Calculated properties

Task: estimate the r2SCAN+rVV10//rev-vdW-DF2 result for the reaction SiH3CH3* → CH3* + SiH3* on Si-terminated CoSi2(111) precovered with 2.7 Me-amd per nm² (1.49 nm² cell, Me-amd: N,N'-dimethylacetamidinate) (remark: the same calculation in rev-vdW-DF2 missed its lab check on clean surfaces' barriers; the layer has a lower arrangement that the search missed; counts from the reactant's rearranged layer; the top may be too high, as its layer is in a higher form than the reactant's; the barrier may be too low, as DFT didn't follow the whole path).
Answer: apparent activation energy relative to the gas-phase reactant 1.65 eV

Task: estimate the r2SCAN ΔSCF on r2SCAN+rVV10 geometries result for a C atom (in C2H5; bonded to 3 H and C, and to Ta of the surface) of reacted ZnEt2 (split into C2H5Zn (on Ta) and C2H5 (on Ta)) on bare Ta(110) surface (adsorbate coverage of 0.81 per nm²) (remark: its lab check passed, but had no case like this; other products may be lower).
Answer: E_B(C 1s) (E_F = 0, calibrated to one experimental line) 284.97 eV

Task: estimate the r²SCAN result for the As vacancy in zinc blende AlAs (F4̄3m, no. 216) (M_tot = 0 μ_B at q = +3, M_tot = 1 μ_B at q = +2) (remark: one charge is never the lowest (negative U)).
Answer: generalized coordinate change ΔQ, charge states +3/+2 3.54 amu^½ Å and peak atomic displacement for the +3/+2 charge-state pair 0.32 Å

Task: estimate the RPBE//rev-vdW-DF2 result for the reaction AlI* → Al* + I* on Al/Cu-terminated θ-CuAl2(101) (remark: this method puts whole depositions too far uphill).
Answer: ΔE of reaction with adsorbates at infinite separation 0.01 eV

Task: estimate the ωB97X-D3(BJ) result for gaseous WCl5(NiPr2)⁻ (doublet, anion of: pentachloro(diisopropylamido)tungsten).
Answer: largest chlorine–tungsten–nitrogen bond angle 180 deg

Task: estimate the TASK result for an O vacancy with added NH near the interface of amorphous HfO₂ on single-layer WS₂ (z = 1.1 Å into amorphous HfO₂, with z = 0 at interface 1) (remark: one site in one model; the passivant doesn't stay bonded at the defect; the same calculation in HSE06 missed its lab check).
Answer: thermodynamic charge transition level ε(+2/0) relative to the valence band maximum of monolayer WS₂ 0.86 eV

Q: What does r²SCAN give for an In atom (bonded to 5 O; to 6 O without the defect; 2.37 Å from the defect) at an O vacancy (charge +2; the missing O was bonded to 4 In; nearest metals In at 2.4 Å, In at 2.4 Å, In at 2.4 Å, In at 2.5 Å and In at 3.1 Å) in amorphous In2O3 (remark: not checked against measurements; a learned potential made the glass; without the cell's charged background, about 0.2 eV higher per unit of positive charge; with the core hole its sign may differ)?
A: The ΔE_B(In 1s, initial state) with respect to the pristine-film In average is 0.65 eV and the defect-induced initial-state shift in the In 1s binding energy of the same atom is 0.28 eV.

Task: estimate the r2SCAN+rVV10 result for zinc blende Al0.75Sc0.25N with compensating vacancies on 2.08% of the cation sites and compensating vacancies on 2.08% of the N sites (stress-free, one quasi-random Al35Sc12N47 cell) (remark: not checked against measurements).
Answer: ΔE vs. wurtzite (B4) 125.1 meV per formula unit

Task: estimate the r2SCAN+rVV10 result for the ligand transfer F* + In(CH3)3 → CH3* + InF(CH3)2, which hands CH3 to a top Si atom (originally bonded to 3 N and 1 F) on β-Si3N4(0001) with 6.0 F and 6.0 NH per nm² (1.50 nm² cell) (remark: not checked against measurements).
Answer: binding energy of the reactant on the surface before reaction (negative if bound) -0.58 eV, ΔE_rxn (separated reactants → separated products) 0.41 eV, energy change from the separated reactants to the products as adsorbed, desorption not included -0.42 eV and product desorption energy 0.83 eV

Task: estimate the PBEsol on HSE06 geometries result for Si at the Hf position complexed with Al at the Zr position in HfZrO₄ (Pc, no. 7) (polar orthorhombic phase, Hf and Zr in alternate (001) planes, charge 0, spin 1/2, about C1 symmetry, nucleus: Si with 6 O at 1.74 to 1.86 Å, part of the defect, 1.79 Å from the atom with the most spin) (remark: a lower, rearranged state exists; the isotropic part lacks core polarization).
Answer: isotropic hyperfine interaction with the ²⁹Si nucleus 26.1 MHz and anisotropic part b of the silicon-29 hyperfine interaction (where A∥ = a + 2b) -0.47 MHz

Q: What does HSE06 give for Cr at the Al position in Al₂SbAs (P4̄m2, no. 115) (ordered alloy) (remark: this method missed its lab check on levels)?
A: The zero-phonon energy for hole capture at a centre of charge -1 is 0.79 eV, the Franck–Condon shift for hole capture at charge -1 is 0.18 eV, the average phonon energy for hole capture in charge state -1 is 27 meV, the lower bound on the electron–phonon coupling strength (Huang–Rhys S) for hole capture at defect charge -1 is 6.7, the classical hole capture barrier (q = -1) is 0.52 eV and the E_em (radiative h⁺ capture, initial charge -1) is 0.61 eV.

Task: estimate the rev-vdW-DF2 result for the reaction Mo(CH2CHCH2)Cp(CO)2* → Mo(cyclo[CCHCHCHCH])(CH2CHCH2)(CO)2* + H* on Mo(110) precovered with 4.6 NH per nm² (1.75 nm² surface supercell) (remark: the barrier may be too high, as the path starts above the reactants' lowest state).
Answer: r(C···H) of the scissile bond in the transition structure 1.46 Å, magnitude of the TS imaginary frequency with the slab atoms held fixed 1008 cm⁻¹, q_Bader(ads) at the TS -3.13 e and ZPE correction to the forward barrier -0.18 eV

Q: What does r²SCAN give for a Ga atom (bonded to 4 O; 3.24 Å from the defect) at an O vacancy holding two H (charge 0; as two H on metals; the missing O was bonded to 1 In, 1 Ga and 1 Zn; nearest metals Zn at 1.8 Å, Ga at 2.1 Å, In at 2.6 Å, Ga at 3.1 Å and Ga at 3.2 Å) in amorphous multicomponent oxide with In, Ga and Zn cations in a mole ratio of 1:2:1 (remark: not checked against measurements; a learned potential made the glass; with the core hole its sign may differ)?
A: The ΔE_B(Ga 1s, initial state) with respect to the pristine-film Ga average is -0.05 eV and the defect-induced initial-state shift in the Ga 1s binding energy of the same atom is -0.05 eV.

Q: What does HSE06 give for Si in an interstitial position in Al₄Sb₃As (P4̄3m, no. 215) (ordered alloy)?
A: The minimum Si–Al interatomic distance in charge state -2 is 2.36 Å.

Q: What does RPBE give for O diffusion along the Σ9 (114)[1-10] symmetric tilt grain boundary in fcc Ir (remark: the same calculation in r2SCAN missed its lab check)?
A: The total activation energy for diffusion along [11̄0] is 0.67 eV, the total activation energy for diffusion along [221̄] is 2.72 eV, the minimum activation energy over directions, referenced to bulk diffusion is -1.96 eV and the difference between grain-boundary and bulk activation energies plus segregation energy (lowest-barrier direction) is -3.33 eV.

Q: What does HSE06 ΔSCF on r2SCAN+rVV10 geometries give for a C atom (bonded to O and Mo; C-O 1.21 Å, C-Mo 1.95 Å; one of 2 alike) of intact adsorbed Mo(CO)6 on pristine AlN (101̄0) facet (adsorbate coverage of 1.08 per nm²) (remark: not checked against measurements; a bond of the surface opens)?
A: The core-level C 1s binding-energy shift relative to C bonded to O and Mo in gaseous hexacarbonylmolybdenum is -2.75 eV.

Q: What does HSE06 on r2SCAN+rVV10 geometries give for an AbC BcA-stacked parallel bilayer of CdI₂-structured ZnBr₂ on ZrSe₂ (registry given bottom first, anions in caps, strained to a shared lattice constant a) (remark: not checked against measurements)?
A: The calculated energy gap is 1.1 eV.

Q: What does binary-encounter-Bethe (BEB) theory on G0W0 levels//ωB97X-D3(BJ) give for gaseous Ni(O2CH) (name: (formato)nickel) (remark: not checked against measurements)?
A: The total electron ionization cross section at 10 eV is 0.146 Å², the total electron ionization cross section at 12 eV is 0.578 Å², the total electron ionization cross section at 15 eV is 1.55 Å², the total electron ionization cross section at 20 eV is 3.31 Å², the total electron ionization cross section at 30 eV is 5.97 Å² and the total electron ionization cross section at 50 eV is 8.59 Å².

Task: estimate the HSE06 on r2SCAN+rVV10 geometries result for rock salt-type GaN:Zn,W (6.25% Zn, 2.08% W, relative to all cations) (zero pressure, one Ga₄₄Zn₃WN₄₈ SQS) (remark: this method missed its lab check).
Answer: calculated energy gap (counting any defect levels) 1.9 eV

Task: estimate the r²SCAN result for Ti diffusion via vacancies in Pd₂Si (P6̄2m, no. 189) (Pd-site substitutional–vacancy pair, vacancy also on the Pd site).
Answer: QTAIM (Bader) net atomic charge of Ti at the saddle point 1.41 e, magnetic moment of Ti at the transition state 1.01 μ_B, relaxation volume at the saddle point 4.9 Å3, d_min(Ti-Si) at the TS 2.65 Å and d_min(Ti-Pd) at the TS 2.71 Å

Q: What does HSE06 give for Si at the Al position complexed with N at the O position in corundum (Al₂O₃) (lowest formation energy configuration for each q) (remark: not checked against measurements)?
A: The ΔV_rel (q = -2, E_F = E_V) is 12.4 Å3, the relaxation volume ΔV_rel of the -2 charge state, Fermi energy at the conduction band edge is -4.0 Å3, the ∂E^f/∂ε_biax, (001) plane, tensile ε > 0, q = -2, E_F = VBM is -531 meV/%, the strain derivative of the defect formation energy for uniaxial stress along [100] (tensile strain positive), charge state -2, E_F at the VBM, minimum over defect orientations is -195 meV/% and the max ∂E_form/∂ε for [100] uniaxial stress, tension positive, maximum taken over orientations, charge state q = -2, ε_F = VBM is -174 meV/%.

Task: estimate the r²SCAN result for N-doped Pca2₁ ZrO₂ with N substituting on 3.12% of the anion sublattice and compensating O vacancies on 1.56% of O sites ((001) film at -2% biaxial strain, Zr32O61N2 cell, lowest unconstrained path found for polarization reversal in 32 formula units) (remark: not checked against measurements).
Answer: energy barrier for polarization reversal 30.7 meV per formula unit

Task: estimate the r2SCAN ΔSCF on HSE06 geometries result for an O atom (bonded to 1 C at 1.48 Å and 1 Si at 1.70 Å with an angle of 119°; 2.6 Å from the defect's centre; 0.9 Å into the amorphous SiO2 from the interface) at an O vacancy (charge 0; 3.1 Å into the amorphous SiO2 from the interface) in a stack of SiO₂ on (112̄0)-oriented SiC (4H polytype) (remark: atoms' shifts narrowly missed their lab check; one small model of the interface).
Answer: defect-induced shift in the O 1s binding energy of the same atom -0.21 eV

Task: estimate the HSE06 result for an As dangling bond (backed by two Ga and one As) with Se in place of the As near the interface of Al2O3 on As-terminated GaAs(001) (interface 2: GaAs(001)/Al₂O₃, lower GaAs face, As termination, 1.2 Å into GaAs) (remark: one site in one model).
Answer: spin-only total magnetic moment of the supercell, charge state -1 1 μ_B, nearest-neighbour distance of the Se atom (Se–Ga), q = -1 2.440 Å, intrinsic atomic orbital charge, Se atom, q = -1 -0.19 e and largest atomic Hirshfeld spin population, on As, charge state -1 0.45 μ_B